At the r2SCAN + T-matrix and Boltzmann transport level, interstitial Cr in zinc-blende GeSi (F-43m) (ordered model, charge +1, 5 unpaired electrons, no free-carrier scattering) (remark: this method missed its lab check on dopants that give free carriers; leaves out scattering by the defect's spin or reorientation; the real, disordered material conducts heat much less well) shows a defect concentration for a 10% reduction in lattice thermal conductivity at 300 K of 5.6e+18 per cm³ and a defect concentration for a 50% reduction in lattice thermal conductivity at 300 K of 8.6e+19 per cm³.

At the HSE06 level, F_O in amorphous In-Ga oxide (In:Ga = 3:1) (O site originally coordinated by two Ga at 1.93 and 1.93 Å and one In at 2.13 Å) (remark: a learned potential made the glass; not checked against measurements; one site in one model) shows a Fermi level, counted upwards from the conduction band minimum, at which the ion takes two electrons and parts into a neutral O vacancy and a distant ion (charge +1) of 0.80 eV.

According to HSE06 on r2SCAN geometries, an extra Ni atom in hydrogenated amorphous silicon carbide (SiC:H) with 42% H (charge 0, mean over cells' lowest sites) (remark: not checked against measurements; the glass is a bond-switching model) has a solution energy relative to a free Ni atom of -2.57 eV.

According to LAK ΔSCF on r2SCAN geometries, an added O atom (bonded to 1 Hf at 2.04 Å and 3 Ti at 2.13 to 2.15 Å; 1.2 Å outside the electrode's outer plane that the polarization points towards) at interstitial O (1.2 Å outside the electrode's outer plane that the polarization points towards) in a stack of TiN(111)/o-Hf0.5Zr0.5O2/TiN(111) capacitor with 5.6 excess O atoms/nm² (remark: atoms' shifts narrowly missed their lab check; one small model of the interface; the oxide has a head-to-head domain wall; includes a wider rearrangement of the stack; atoms move off their sites; the oxide's binding energies are probably too high) has an O 1s BE (vs. EF, calibrated to one measured line) of 531.41 eV.

At the rev-vdW-DF2 level, AlH(CH3)/RuAl(100) (Al-terminated) with 3.1 Cp/nm² preadsorbed (1.61 nm² of surface per periodic cell) shows a q_ads (Bader) of 0.40 e, a ΔΦ_ads of -0.16 eV and a highest harmonic vibrational frequency of the adsorbate of 3003 cm^-1.

At the r2SCAN level, polar Pca2₁ orthorhombic ZrO2 (coherent with the (101) plane of the polar phase at -2% biaxial strain, in its own most stable orientation) (remark: not checked against measurements) shows an energy above the polar Pca2_1 film of 0.0 meV per formula unit.

According to ωB97M-V/C-PCM//B3LYP-D4, the aqueous oxidation of the Si-P bond of SiH2(OH)-PH2 (a cluster model of phosphorus-doped silicon) by H2O2 with NH3 (nonconcerted oxidation, 3 additional explicit H₂O, 1 M preformed etchant complex) (remark: this method missed its lab check) has a Gibbs free energy barrier at 25 °C (largest rise from the reactants or any preceding minimum) of 56.4 kJ mol⁻¹ and a per-bond log10 TST rate (rate in s⁻¹) for 1 M preassociated etchant at T = 25 °C of 2.9.

According to a mean-field microkinetic model on optB88-vdW//rev-vdW-DF2 (worse than guessing on published processes), Ru thermal ALD process Ru(CO)5/NH3/H2 on Ru(0001) (doses: 10 Pa for 2 s then 100 Pa for 10 s then 100 Pa for 10 s, with 5 s purges) (remark: this model missed its lab check; the model has no sink for the precursor's carbon, so any that stays limits growth; unlimited, CVD-like growth from an endless supply of gas, with solid C favoured) has a net Ru deposition per ALD cycle at 200 °C of 4700 atoms/nm².

According to r2SCAN+rVV10, isolated Au(ads) on biaxially strained Ta(110) (ε = −1.5%, compressive) (remark: this method missed its lab check on metal adatoms) has an adatom adsorption energy E_ads (gas-phase atom as zero, negative if bound) of -4.783 eV.

At the RPBE//r2SCAN+rVV10 level, the reaction Ba(NMe2)2* → Ba vacancy + Ba(NMe2)2(g) at a top Ba atom (originally bonded to 7 F) on (111) surface of BaF2 (simulation cell with a 1.48 nm² cross-section parallel to the surface) (remark: not checked against measurements) shows a desorption energy of the volatile etch product of 2.48 eV.

At the RPBE at r2SCAN's lattice level, Li on Ga's site next to N on O's site in β-Ga2O3 (C2/m) (charge +3, at a 4-fold site of Ga and a 3-fold site of O, C1 symmetry, local vibrational mode: the highest of 3, mainly a stretch of O-N) (remark: its lab check passed, but had no case like this) shows a ν_harm of 1381 cm^-1.

At the DD-PBE0 level, interstitial Cl in amorphous In-Ga-O with an In/Ga atomic ratio of 1/5 (mean over sites, Fermi level at the conduction band minimum, against ½Cl2) (remark: a learned potential made the glass; not checked against measurements) shows a formation energy of the defect in the -1 charge state of -1.43 eV.

According to r2SCAN, carbon-site gallium (Ga_C) in molybdenum hemicarbide (Pbcn, No. 60) (remark: not checked against measurements) has a defect formation energy of dissolved Ga, carbon chemical potential from diamond, Ga from its bulk of 4.50 eV.

According to binary-encounter-Bethe (BEB) theory on G0W0 levels//ωB97X-D3(BJ), gaseous TiCl4(NCMe) (name: (acetonitrile)tetrachlorotitanium) (remark: not checked against measurements) has an electron-impact ionization rate constant (Maxwellian EEDF, Te = 2 eV) of 5e-16 m³/s, an electron-impact ionization rate constant (Maxwellian EEDF, Te = 3 eV) of 4.7e-15 m³/s, an electron-impact ionization rate constant (Maxwellian EEDF, Te = 5 eV) of 3.2e-14 m³/s and an electron-impact ionization rate constant (Maxwellian EEDF, Te = 10 eV) of 1.7e-13 m³/s.

At the r2SCAN+rVV10 level, a single Ag adatom on Rh(111) under 1.5% of biaxial compression (remark: this method missed its lab check on metal adatoms; the slab's magnetism may be an artefact) shows an adatom adsorption energy E_ads (gas-phase atom as zero, negative if bound) of -2.854 eV.

At the r2SCAN ΔSCF level, an In atom (neighbours O at 2.08, 2.08, 2.15, 2.23 and 2.25 Å; nearest metal Ga at 2.91 Å; 2.35 Å from the defect) at an O vacancy (charge +2; the missing O was bonded to 2 In and 1 Zn; nearest metals In at 2.3 Å, In at 2.5 Å, Zn at 2.8 Å, Ga at 2.9 Å and Ga at 3.0 Å) in amorphous In-Ga-Zn oxide (In:Ga:Zn = 2:1:3) (remark: not checked against measurements; a learned potential made the glass; without the cell's charged background, about 0.2 eV higher per unit of positive charge) shows an In 3d chemical shift in binding energy, referenced to the average of all In sites in the defect-free film of 0.25 eV.

At the rev-vdW-DF2//r2SCAN+rVV10 level, the reaction O-Zr(NMe2)3* + H2O → O-Zr(NMe2)2(OH)* + HNMe2 (co-reactant's ligand exchange; following O-H* + Zr(NMe2)4 → O-Zr(NMe2)3* + HNMe2; the grafted Zr is bonded to two O and one OH of the surface) on hydroxylated monoclinic HfO2(001), with 7.6 bridging OH per nm² (calculated in a cell of 1.06 square nanometers) (remark: r2SCAN+rVV10 missed its lab check on barriers; a higher saddle may lie on the way; a lower path may exist; the barrier may be largely the molecule's release from another site) shows an activation energy from the adsorbed state of 0.66 eV, a TS energy relative to isolated reactants of -0.22 eV and a reverse activation barrier Ea,r with respect to the adsorbed products of 1.11 eV.

At the r2SCAN+rVV10//rev-vdW-DF2 level, Mo(CO)6* → Mo(CO)5* + CO* on Mo(321) precovered with 10.8 H atoms/nm² (1.67 nm² of surface per periodic cell) (remark: the same calculation in rev-vdW-DF2 missed its lab check on clean surfaces' barriers; the saddle has no imaginary mode on a rigid slab; the clean surface was searched harder than the layer) shows a coverage-induced shift of the transition-state energy from its clean-surface value, both relative to the gas phase of 1.86 eV.

At the r2SCAN level, the recoil ejection of AlF from the surface of F-modified α-Al2O3(0001) (O → 2 F, 7.3 nm⁻², from the bare surface) (outward normal recoil of the whole AlF group, 1 Al-O and 2 Al-F bonds to the surface, Al 0.88 Å below the highest atom, 1.37 nm² cell at 0 K) (remark: not checked against measurements) shows an energy cost of removing a neutral AlF group with both fragment and surface held rigid of 12.00 eV.

At the ωB97M-V/SMD//B3LYP-D4 with 12 explicit outer waters level, the reaction [Zn(H2O)6]²⁺ + C4H13N3 ⇌ [Zn(C4H13N3)(H2O)3]²⁺ + 3 H2O in aqueous solution (ligand, in any protonation state: diethylenetriamine) (remark: this method missed its lab check; the method's mean absolute error on like measurements is 2.5 log units) shows a log10 of the complex formation constant at 25 °C of 12.7 and a ΔrG° at 25 °C of -72.5 kJ mol⁻¹.

According to HSE06 on r2SCAN geometries, an extra Ge atom in amorphous SiOₓ with x = 1.5 (charge 0, mean over cells) (remark: not checked against measurements; the glass is a bond-switching model; an electronic state is unsure) has an Em for migration 10 Å away from the lowest-energy site of 2.50 eV.

At the r2SCAN+rVV10 on rescaled r2SCAN geometries level, Cl migration by the interstitial mechanism in Ti2N (P42/mnm) (at rest Cl takes a site of N and pushes that atom out) (remark: not checked against measurements; the lowest interstitial has a host atom off its site, which may take a high barrier to reach; in the undisturbed crystal it would dissolve less, bind to vacancies more strongly and perhaps move faster; reaching this path from the most stable site may cost more) shows a migration energy for three-dimensional diffusion excluding zero-point energy of 2.81 eV and a migration energy Em for three-dimensional diffusion including r2SCAN ZPE of 2.80 eV.

According to LDA, a bilayer of α-In2Se3-type Al2Se3 (fourfold side down) sliding from AbBcA BaAcB to AbBcA CbBaC stacking (sites labeled bottom to top, uppercase for anions and lowercase for cations) (remark: not checked against measurements; rough, as the gap is nearly or fully closed) has a change in the potential step ΔV = V(vacuum above) − V(vacuum below) of 15.2 mV, a 2D ferroelectric polarization (half the magnitude of the out-of-plane dipole change per area on switching) of 0.067 pC/m and a peak interlayer shear stress (out of AbBcA BaAcB stacking) of 279 MPa.

At the HISS level, indium-site gold (Au_In) in c-indium sesquioxide (In site type: 6 × O at mean 2.18 Å, spin polarization 1 μB at q = +1 and 0 μB at q = 0, metastable minimum used for q = 0) (remark: one charge is never the lowest (negative U); such values missed their lab check) shows a vertical emission energy for radiative capture of an electron by the defect in charge state +1 of 0.29 eV and a vertical photoionisation energy for electron release from charge state 0 of 2.91 eV.